{"compound": "Mg2SnN", "space_group": "P63/mmc", "method": "r2SCAN", "√⟨v_F²⟩ [10⁵ m/s]": 9.80, "unscreened plasma frequency along a [eV]": 7.37, "plasma frequency ω_p along b [eV]": 7.37, "ħω_p,c [eV]": 1.88}
{"compound": "tetragonal Ni₂BaGe₂", "space_group": "I4/mmm, tetragonal", "method": "r2SCAN", "√⟨v_F²⟩ [10⁵ m/s]": 5.63, "ratio of the second-smallest to the smallest plasma frequency": 1.6}
{"compound": "cubic ZnCd₂Au", "space_group": "Fm3̄m, cubic", "method": "r2SCAN", "√⟨v_F²⟩ [10⁵ m/s]": 15.14, "unscreened plasma frequency along a [eV]": 8.91, "plasma frequency ω_p along b [eV]": 8.91, "ħω_p,c [eV]": 8.91}
{"compound": "orthorhombic Bi₃TeO₇", "space_group": "C222₁, orthorhombic", "method": "r2SCAN", "√⟨v_F²⟩ [10⁵ m/s]": 2.93, "unscreened plasma frequency along a [eV]": 0.64, "plasma frequency ω_p along b [eV]": 0.65, "ħω_p,c [eV]": 2.22}
{"compound": "tetragonal Ga₃InAu₂", "space_group": "P4̄m2, tetragonal", "method": "r2SCAN", "√⟨v_F²⟩ [10⁵ m/s]": 11.84, "unscreened plasma frequency along a [eV]": 7.32, "plasma frequency ω_p along b [eV]": 7.32, "ħω_p,c [eV]": 7.26}
{"compound": "Sn3As2", "space_group": "R-3m", "method": "r2SCAN", "√⟨v_F²⟩ [10⁵ m/s]": 9.62, "unscreened plasma frequency along a [eV]": 4.85, "plasma frequency ω_p along b [eV]": 4.85, "ħω_p,c [eV]": 5.76}
{"compound": "hexagonal InSc₃N₂", "space_group": "P6₃/mmc, hexagonal", "method": "r2SCAN", "√⟨v_F²⟩ [10⁵ m/s]": 5.34, "unscreened plasma frequency along a [eV]": 4.98, "plasma frequency ω_p along b [eV]": 4.98, "ħω_p,c [eV]": 1.09}
{"compound": "cubic ReW₂Hf", "space_group": "Fm3̄m, cubic", "method": "r2SCAN", "√⟨v_F²⟩ [10⁵ m/s]": 8.81}